Q: What does DFT (PBEsol) give for ZrO2 in the monoclinic P21/c phase (polar-phase (001) in-plane lattice, ε∥ = +1%, this phase in its lowest-energy epitaxial orientation) (remark: not checked against measurements)?
A: The mean static k value at fixed strain is 21.5, the static ε^S33 in the film frame, long axis along the normal and twofold axis in the plane is 17.4, the mean optical dielectric constant is 5.34, the smallest principal component of the clamped static dielectric tensor is 17.2, the intermediate principal component of the static permittivity tensor (clamped) is 23.1 and the largest principal static relative permittivity ε^S is 24.1.

Task: estimate the rev-vdW-DF2 result for the band of the bend of OH bonded to two Hf (the 3rd highest in wavenumber of 5 such; 4 modes per cell) at the reacting site after the step O-H* + HfCl4 → O-HfCl3* + HCl on hydroxylated (001)-oriented monoclinic HfO2 surface with 7.6 × 10¹⁴ bridging OH/cm² (1.1 nm² supercell) (remark: not checked against measurements; the product may have lower forms).
Answer: infrared intensity I⊥ (per cell, field perpendicular to the surface plane) 21 km/mol

Q: What does r2SCAN+rVV10//rev-vdW-DF2 give for WCl4 (space group C2/m) (remark: not checked against measurements; has imaginary modes)?
A: The formation free energy at 200 °C including harmonic vibrational contributions, with solid W and Cl2 gas at 1 bar as reference states is -0.780 eV per atom, the formation free energy at 300 °C including harmonic vibrational contributions, with solid W and Cl2 gas at 1 bar as reference states is -0.716 eV per atom and the formation free energy at 400 °C including harmonic vibrational contributions, with solid W and Cl2 gas at 1 bar as reference states is -0.652 eV per atom.

Task: estimate the r2SCAN+rVV10 result for the band of the N-H stretch of NH bonded to two Si (2 modes per cell) on a-Si2N2O with 1.7 NH2, 3.4 OH and 3.4 NH surface sites per nm² (1.2 nm² supercell) (remark: such values missed their lab check in r2SCAN+rVV10; one small patch, and a learned potential made the glass).
Answer: harmonic frequency ω of the band's lowest-frequency mode 3510 cm-1, position of the band's highest-lying mode in the harmonic approximation 3520 cm-1, harmonic wavenumber for polarization perpendicular to the surface 3518 cm-1 and harmonic frequency for in-plane polarization 3513 cm-1

Q: What does a collision-limit estimate on r2SCAN-D4//PBE0-D3(BJ) give for the gas-phase reaction TeCl(NCO) → TeCl + NCO (remark: not checked against measurements; spin-orbit coupling is treated only roughly)?
A: The upper-limit estimate of log10(k∞ / s⁻¹) at T = 200 °C is -9.0, the upper-limit estimate of log10(k∞ / s⁻¹) at T = 300 °C is -4.5 and the upper-limit estimate of log10(k∞ / s⁻¹) at T = 400 °C is -1.3.

Q: What does r2SCAN-D4//ωB97X-D3(BJ) give for the electron-induced loss of a singly charged fluorine cation from gas-phase SiHF leaving neutral SiH and 2 free electrons (remark: not checked against measurements)?
A: The thermodynamic threshold (T = 0 K) is 23.57 eV.

Q: What does r2SCAN+rVV10 give for the etch step H(g) → H (on the site's neighbour Si), with the surface's Ge-Si parted (the first reaction of H• near the Si-Si back bond of (*GeF)(*Si)2SiF) on (100) surface of Si0.5Ge0.5 in the 2×1 reconstruction with one F at each end of every dimer (at a site with one Si that starts bonded to Si at 2.35, Ge at 2.40, Ge at 2.40 and Ge at 2.40 Å, 1.22 nm² cell) (remark: this method missed its lab check on barriers; another bond may react more easily; no saddle was found; one random arrangement of the alloy; semilocal DFT tends to lower or remove radicals' barriers)?
A: The activation energy Ea referenced to the path's starting point is 0.00 eV.

Task: estimate the PBE0-D3(BJ) result for the gas-phase reaction In(OEt)3 + H2S → In(OEt)2(SH) + EtOH (remark: not checked against measurements; the reactants first form a complex; the barrier from the reactants' complex may be much higher).
Answer: single-step enthalpy barrier at 298 K from separated reactants -52.1 kJ/mol and ΔS_act at 298 K, 1 bar (one step, reactants at infinite separation) -161 J/(mol K)